Computed values

[r2SCAN] epsilon-Ag3Sn [Pmmn, #59]: net spin moment = 0.0 μB/atom
[r²SCAN+rVV10] CsI2Li [Cmc21, #36]: net spin moment = 0.0 μB/atom
[r2SCAN] TaMo [Pm-3m]: net spin moment = 0.0 μB/atom
[r2SCAN] CoH6NaSr [F-43m, #216]: net spin moment = 0.0 μB/atom
[r2SCAN] TlPbO3 [R3c]: net spin moment = 0.0 μB/atom
[r2SCAN] Os2O3Cl2 [Pmmm]: net spin moment = 0.0 μB/atom
[r²SCAN+rVV10] K3Se2TaTe2 [Fmm2, #42]: net spin moment = 0.0 μB/atom
[r2SCAN] Ir3Y5 [P63/mcm, #193]: net spin moment = 0.0 μB/atom
[r2SCAN] NiSi2Sr [Cmcm, #63]: net spin moment = 0.0 μB/atom
[r²SCAN+rVV10] Y4Ru3Cl2 [I4/mmm]: net spin moment = 0.0 μB/atom
[optB86b-vdW] Mo2Se3Te [P3m1, #156]: net spin moment = 0.0 μB/atom
[r²SCAN+rVV10] PbSn2Br6 [C2/m]: net spin moment = 0.0 μB/atom
[r2SCAN] monoclinic Li2MnO3: net spin moment = 0.0 μB/atom
[r²SCAN+rVV10] I2NY2 [P-3m1, #164]: net spin moment = 0.0 μB/atom
[r2SCAN] rubidium aluminium tungstate [P-3m1, #164]: net spin moment = 0.0 μB/atom
[r²SCAN+rVV10] sodium magnesium trifluoride [Pm-3m, #221]: net spin moment = 0.0 μB/atom
[r2SCAN] defect chalcopyrite zinc gallium sulfide: net spin moment = 0.0 μB/atom
[r²SCAN+rVV10] CCl4Hf4N [P2/m, #10]: net spin moment = 0.0 μB/atom
[r²SCAN+rVV10] Br5RbTl4 [P4/mmm, #123]: net spin moment = 0.0 μB/atom
[r2SCAN] BaBr3ClPb [Pmn21, #31]: net spin moment = 0.0 μB/atom
[PBE] B4Os4Rh3 [Fmmm, #69]: net spin moment = 0.0 μB/atom
[r²SCAN+rVV10] Bi2Sb2Te3 [R-3m]: net spin moment = 0.0 μB/atom
[r2SCAN] In2N4SnZn [I-42m, #121]: net spin moment = 0.0 μB/atom
[r2SCAN] Pd9HgTlPb [I4mm]: net spin moment = 0.0 μB/atom